DFT results

Vacancy-mediated migration of Ca in tetragonal Ti₂CN [I4₁/amd] (atomically ordered alloy, impurity substituting for titanium and paired with a vacant titanium site) was studied in PBEsol on r²SCAN geometries (remark: the same calculation in r2SCAN missed its lab check; diffusion in real samples may be far faster), where its Ea for diffusion, equilibrium cv, vs. bulk Ti equals 10.52 eV. Within optB86b-vdW on r²SCAN geometries, vacancy-mediated migration of Cd in hexagonal Ti₃SiC₂ [P6₃/mmc] (substituting for Si, as a complex with a vacant Si site) (remark: the same calculation in r2SCAN missed its lab check; diffusion in real samples may be far faster) is found to have an Ea for diffusion, equilibrium cv, vs. bulk Si of 3.10 eV. Vacancy-mediated migration of Bi in cubic Mo₃Al [Pm3̄n] (Mo-substitutional, in a pair with V_Mo, rich limits at Δμi = 0 or zero vacancy formation energy, whichever is reached first, without other compounds) was studied in r²SCAN (remark: this method missed its lab check; an upper bound; diffusion in real samples may be far faster), where its activation energy of diffusion with equilibrium vacancies, Mo-rich equals 5.44 eV and its activation energy of diffusion with equilibrium vacancies, Al-rich equals 5.10 eV. Within optB86b-vdW on r²SCAN geometries, vacancy-mediated migration of Y in cubic ScAl [Pm3̄m] (starting pair Y_Al–V_Al, lowest pair with Y at Sc's site, elemental or spontaneous-vacancy rich limits, no competing compounds) (remark: the same calculation in r2SCAN missed its lab check; the whole cell distorts, so it may depend on the cell's size; an upper bound; diffusion in real samples may be far faster) is found to have an activation energy of diffusion with equilibrium vacancies, Sc-rich of 2.81 eV and an activation energy of diffusion with equilibrium vacancies, Al-rich of 3.76 eV. Within PBEsol on r²SCAN geometries, vacancy-mediated migration of Zn in hexagonal Ta₂AlC [P6₃/mmc] (substituting for Al, as a complex with a vacant Al site) (remark: the same calculation in r2SCAN missed its lab check; diffusion in real samples may be far faster) is found to have an Ea for diffusion, equilibrium cv, vs. bulk Al of 3.74 eV. Vacancy-mediated migration of Mg in hexagonal Zr [P6₃/mmc] (substituting for Zr, as a complex with a vacant Zr site) was studied in r²SCAN (remark: this method missed its lab check on differences between solutes), where its Q with thermal equilibrium vacancies equals 3.08 eV and its activation energy for diffusion with a frozen-in vacancy concentration equals 0.79 eV. Within RPBE on r²SCAN geometries, vacancy-mediated migration of Y in cubic Ir [Fm3̄m] (substituting for Ir, as a complex with a vacant Ir site) (remark: the same calculation in r2SCAN missed its lab check on differences between solutes) is found to have a Q with thermal equilibrium vacancies of 3.37 eV and an activation energy for diffusion with a frozen-in vacancy concentration of 1.89 eV. Within r²SCAN, V migration by the vacancy mechanism in MoN [Pnma] (on Mo's site, paired with a vacancy of Mo, axes b < c < a, rich limits set by the pure elements or spontaneous vacancies, ignoring other compounds) (remark: this method missed its lab check; the perfect host can distort, which makes this less sure; diffusion in real samples may be far faster) is found to have an activation energy of diffusion with equilibrium vacancies, Mo-rich of 3.38 eV and an activation energy of diffusion with equilibrium vacancies, N-rich of 2.36 eV.